{"compound": "ordered Ba0.5Sr0.5CrO3", "space_group": "Fm-3m", "system": "vanadium substituting for Cr, 1 in every 8 substituted", "method": "DFT (PBEsol)", "substitution energy [eV]": -2.33}
{"compound": "CuAu-I ordered In0.5Ga0.5As", "space_group": "P-4m2", "system": "Ge substituting for In (Ge_In), 1 in every 8 substituted", "method": "PBE+D3(BJ)", "remark": "doubtful: it includes the strain energy of another functional's geometry", "substitution energy [eV]": 0.91}
{"compound": "CdGa2GeN4", "space_group": "I-4", "system": "Hg substituting for Cd (Hg_Cd), 1-in-4 doping, with +1.5% equibiaxial strain parallel to (001)", "method": "DFT-LDA", "remark": "doubtful: it includes the strain energy of another functional's geometry", "substitution energy [eV]": 1.18}
{"compound": "TiSi3C4", "space_group": "P3m1", "system": "Sb substituting for Si (Sb_Si) (site 1 of 3), 1 in every 12 substituted", "method": "DFT-LDA", "remark": "doubtful: it includes the strain energy of another functional's geometry", "substitution energy [eV]": 3.16}
{"compound": "B20 RhSi", "system": "Sb substituting for Si (Sb_Si), 1 in every 16 substituted", "method": "r2SCAN meta-GGA", "remark": "doubtful: it includes the strain energy of another functional's geometry", "substitution energy [eV]": 1.90}
{"compound": "Ga2SeS", "space_group": "P-6m2", "system": "Hg substituting for Ga (next to 1 Ga and 3 Se), 1 in 16", "method": "PET-OMat-S+D3(BJ) (machine-learned potential)", "substitution energy [eV]": 1.51}
{"compound": "defect chalcopyrite ZnGa2S4", "system": "Cl substituting for S (Cl_S), 1 in every 20 substituted", "method": "DFT-LDA", "remark": "doubtful: it includes the strain energy of another functional's geometry", "substitution energy [eV]": 1.29}
{"compound": "Ge3Sn3N8", "space_group": "C2", "system": "Sb substituting for Ge (site 1 of 2), 1 in 6", "method": "DFT (PBE)", "remark": "doubtful: it includes the strain energy of another functional's geometry", "substitution energy [eV]": 2.40}
{"compound": "TaMoSe3Te", "space_group": "P3m1", "system": "Sb substituting for Te (Sb_Te), 1 in every 4 substituted", "method": "DFT-LDA", "remark": "doubtful: it includes the strain energy of another functional's geometry", "substitution energy [eV]": 0.58}
{"compound": "HfZr3N4", "space_group": "Pmmm", "system": "C substituting for N (site 3 of 3), 1 in 16", "method": "SevenNet-0 (machine-learned potential)", "substitution energy [eV]": 1.21}
{"compound": "SnSb2S2Te2", "space_group": "R3m", "system": "Se substituting for Te (Se_Te) (3-fold site), 1 in every 8 substituted", "method": "optB88-vdW", "remark": "doubtful: it includes the strain energy of another functional's geometry", "substitution energy [eV]": -0.11}
{"compound": "LuAu2In", "space_group": "Fm-3m", "system": "Ga substituting for In (Ga_In), 1 in every 8 substituted", "method": "PET-OMAD-S (machine-learned potential)", "substitution energy [eV]": 0.17}
{"compound": "Cu2HfP2", "space_group": "P-3m1", "system": "O substituting for P (O_P), 1 in every 12 substituted", "method": "MACE-MPA-0 (machine-learned potential)", "substitution energy [eV]": -1.54}
{"compound": "Ba2ZrSnO6", "space_group": "Fm-3m", "system": "Cl substituting for O, 1 in 24", "method": "MACE-MPA-0 (machine-learned potential)", "substitution energy [eV]": 3.08}
{"compound": "Hf2Zr2NbN5", "space_group": "R3m", "system": "P substituting for N (P_N) (next to 3 Hf and 3 Nb), 1 in every 20 substituted", "method": "MACE-MPA-0 (machine-learned potential)", "substitution energy [eV]": 1.86}
{"compound": "ordered Sn0.2Si0.8C", "space_group": "P3m1", "system": "Ge substituting for Sn (Ge_Sn), 1 in every 4 substituted", "method": "r2SCAN meta-GGA", "substitution energy [eV]": -1.91}